DFT results

[HSE06-D3(BJ)//r2SCAN+rVV10] single-silanol-terminated (101) surface of α-cristobalite SiO₂ with a hydroxyl density of 4.9 nm⁻², etch step (*O)3Zr(OH) + HF(g) → (*O)3ZrF + H2O(g) (HF replacing OH; Zr in place of the reacting Si atom), periodic slab with a lateral area of 1.63 nm² (remark: not checked against measurements): reaction energy (from the separated reactants to the separated products) = -0.52 eV, reaction energy (from the separated reactants to the adsorbed products, before desorption) = -1.20 eV, desorption energy of the gaseous product = 0.69 eV
[PBE0-D3(BJ)/SMD//B3LYP-D4] Si-N bond-breaking step in wet etching of SiCN (modeled by the Si(NH₂)₃-NHCH₃ cluster) by liquid water, microsolvated by 3 additional waters, in pure water, associative channel (remark: this method missed its lab check; the change with temperature is unreliable; ωB97M-V's Si-N barriers are far below those from measured etch rates): log10 of the Eyring rate per bond in s⁻¹ (80 °C, in pure water) = 2.6, log10 of the Eyring rate per bond in s⁻¹ (160 °C, in pure water) = 3.0
[HSE06-D3(BJ)//r2SCAN+rVV10] Si(100)-(2×1) passivated with one H per dimer atom (two per dimer), etch step (*Si)2(*SiH)Si(OH) + H2O(g) → (*Si)2Si(OH)2 + *SiH2 (H2O breaking the Si-Si dimer bond), lateral cell area of 1.18 nm² (remark: r2SCAN+rVV10 missed its lab check on barriers): activation barrier (from the adsorbed state) = 1.35 eV, transition-state energy (relative to the separated reactants) = 0.92 eV, reverse barrier = 1.89 eV
[DFT-r2SCAN] β-gallium(III) oxide [C2/m, No. 12], F_O-Li_Ga, charge-state-specific ground-state geometry (remark: not checked against measurements): relaxation volume (charge 0) = 1.2 Å³
[DFT-r2SCAN] 4H-SiC [P63mc], Os on Si's site, on the hexagonal site of Si, net spin 0 μB at charge 0 and 1 μB at charge -1 (remark: this method missed its lab check): transition level above valence band (0/-1) = 2.43 eV, transition level below conduction band (0/-1) = 0.18 eV
[DFT-PBEsol] beta-silicon nitride, Zrᵢ diffusion, path: the lowest for long-range travel along one line, charge +2 (remark: the supercell may bias an open shell's anisotropy; not checked against measurements): lowest principal value of the saddle's elastic dipole less the ground state's orientation average (positive if it expands the crystal) = -4.7 eV, middle principal value of the saddle's elastic dipole less the ground state's orientation average (positive if it expands the crystal) = -3.3 eV, highest principal value of the saddle's elastic dipole less the ground state's orientation average (positive if it expands the crystal) = 5.0 eV
[ωB97X-D3(BJ)] gaseous HfH4⁻, doublet, anion of: hafnium tetrahydride: Hirshfeld charge on the Hf atom = 0.09 e, Hirshfeld charge on each H atom = -0.27 e, Hirshfeld spin population on the Hf atom = 0.92, Hirshfeld spin population on each H atom = 0.02
[transition-state theory on r2SCAN+rVV10] α-AlF3(01-12) at its fivefold site, ligand transfer F* + GeCl4 → Cl* + GeFCl3, which hands Cl to a top Al atom (originally bonded to 5 F), 1.92 nm² cell (remark: this method missed its lab check on barriers; a lower path may exist; the products lie above the transition state): log10 of the rate of crossing the barrier in s⁻¹ (from the gas at 1 Torr, per free site, 150 °C) = 2.6, log10 of the rate of crossing the barrier in s⁻¹ (from the gas at 1 Torr, per free site, 250 °C) = 2.1, log10 of the rate of crossing the barrier in s⁻¹ (from the gas at 1 Torr, per free site, 350 °C) = 1.9, log10 of the rate constant of crossing the barrier in s⁻¹ (from the adsorbed state, 150 °C) = 6.4, log10 of the rate constant of crossing the barrier in s⁻¹ (from the adsorbed state, 250 °C) = 7.4, log10 of the rate constant of crossing the barrier in s⁻¹ (from the adsorbed state, 350 °C) = 8.1